1. monoclinic IGZO (No. 10), gallium-site chromium, Ga and Zn ordered in rows, charge +2, spin 1/2, about Cs symmetry, nucleus: Cr with 5 O at 1.63 to 2.15 Å, part of the defect and with the most spin: r2SCAN on HSE06 geometries (remark: transition-metal guests' couplings missed their lab check; the orbital term is left out, and may be large; in a test radical the isotropic part was over 25% off the all-electron value) chromium-53 anisotropic hyperfine coupling T (A∥ = a$_{iso}$ + 2T) 24.5 MHz
2. aniline adsorbed on amorphous SiO2 with 4.1 F per nm², coverage 0.69 per nm², intact: r2SCAN+rVV10 (remark: one small patch, and a learned potential made the glass; the surface is metastable, as it has a lower form) Bader charge on the adsorbate (net, positive for electron loss) 0.04 e, adsorbate-induced shift of the vacuum level -0.22 eV
3. Ti at the Σ5 (310)[001] symmetric tilt grain boundary in bcc Mo, 1.27 solute atoms per nm²: DFT (PBEsol) (remark: the same calculation in r2SCAN missed its lab check; the solute's site lies off the boundary plane) E$_{seg}$ at the most stable site (reference: most stable site in bulk Mo, negative = bound) 0.12 eV
4. I transfer from adsorbed SiClI$_{3}$ to the Si/Ti-terminated C54-TiSi$_{2}$(131) surface (unit cell with a < b < c) to give SiClI$_{2}$* and I*: harmonic transition-state theory on r2SCAN+rVV10//rev-vdW-DF2 (remark: the same calculation in rev-vdW-DF2 missed its lab check on barriers; it probably has a faster way to split; no saddle, as the path falls straight to the products; a reactant or product has no intact minimum) lg(k$_{rev}$/s⁻¹) at 300 °C, site-normalised, unit coverages 0.8
5. cubic silicon (No. 227), cleavage along a (111) plane doped with In at Si sites, 1.95 In per nm² or 1 per 4 primitive cells of the plane, neutral cell, cut between atomic planes 2.36 Å apart: DFT (r2SCAN) (remark: on a k-mesh that may miss the band edges) calculated energy gap E$_{g}$ with the separation across the cleavage plane rigidly increased by 0.25 Å 0.00 eV, calculated energy gap E$_{g}$ with the separation across the cleavage plane rigidly increased by 0.45 Å 0.00 eV, calculated energy gap E$_{g}$ with the separation across the cleavage plane rigidly increased by 0.6 Å 0.00 eV, calculated energy gap E$_{g}$ with the separation across the cleavage plane rigidly increased by 0.65 Å 0.00 eV, calculated energy gap E$_{g}$ with the separation across the cleavage plane rigidly increased by 0.9 Å 0.00 eV, calculated energy gap E$_{g}$ with the separation across the cleavage plane rigidly increased by 1.4 Å 0.00 eV
6. TiN(001)/a-HfO$_{2}$/TiN(001) (+5.2 O/nm²), Hf atom (bonded to 6 O at 1.96 to 2.20 Å and 1 N at 2.57 Å; 2.1 Å from the defect's centre; 2.5 Å into the amorphous HfO2 from the electrode's outer plane) at an O vacancy (2.1 Å into the amorphous HfO2 from the electrode's outer plane) in a stack: r2SCAN ΔSCF (remark: atoms' shifts narrowly missed their lab check; one small model of the interface; the stack has a lower, rebuilt form; includes a wider rearrangement of the stack; atoms move off their sites; the frozen core made Hf's shifts 21% too large in test molecules) ΔE$_{B}$(Hf 4f) relative to the same atom in the defect-free system -0.23 eV
7. bare monoclinic HfO2(-111), ordered monolayer of the phosphonic acid C6H7O3P (R-PO(OH)2 → RPO3H* + H*, R = phenyl, H* on a surface anion), 4.58 molecules per nm², 2 per cell: r2SCAN+rVV10 on rev-vdW-DF2 geometries (remark: this kind of calculation missed its lab check; such changes were mostly too negative; a proton has passed between the heads, so the equation gives their average form) ΔΦ (vacuum level shift, no band bending) -1.54 eV
8. gas-phase dissociative ionization e⁻ + SiCpMe2 → SiMe2 + Cp⁺ + 2 e⁻: B2GP-PLYP-D3(BJ)//ωB97X-D3(BJ) (remark: not checked against measurements) thermochemical onset at 0 K 10.28 eV
9. C (Fd-3m), interstitial N, charge 0, spin 1/2, about C2v symmetry, nucleus: C with 4 C at 1.42 to 1.58 Å, 1.42 Å from the atom with the most spin, mean of 2 alike: r2SCAN on HSE06 geometries (remark: in a test radical the isotropic part was over 25% off the all-electron value) carbon-13 contact hyperfine coupling -26.9 MHz, dipolar part of the ¹³C hyperfine interaction, (A∥ − A$_{iso}$)/2 -1.34 MHz
10. a stack of SiO2 on Si0.75Ge0.25(110) strained to Si, interface 1: DFT (r2SCAN) (remark: one small model of the interface; the same calculation in HSE06 missed its lab check) valence band offset, E$_{VBM}$(Si$_{0.75}$Ge$_{0.25}$) − E$_{VBM}$(a-SiO$_{2}$) 3.20 eV, conduction band offset (CBO) of amorphous SiO$_{2}$ relative to Si$_{0.75}$Ge$_{0.25}$, positive if the amorphous SiO$_{2}$ CBM is higher 2.61 eV
11. amorphous Al$_{2}$O$_{3}$ film surface with an areal OH density of 7.2/nm², MoO2Cl2 adsorbed on a full inhibitor layer of dichlorodimethylsilane (bound by SiMe2Cl2 + H* → SiC2H6Cl* + HCl; 3.6 per nm²), 1.11 nm² cell, gas at 10 Pa: transition-state theory on optB88-vdW//r2SCAN+rVV10 (remark: not checked against measurements; one patch of a glass that a learned potential made; the slab has a lower form; with estimated vibrations) log10 of the equilibrium fractional coverage by the intact molecule at 400 °C, ignoring reactions -9.3